monoclinic MgZnSiO4 (Cm, no. 8) by rigid-ion Morse (force field) -> cell volume per atom 11 Å^3/atom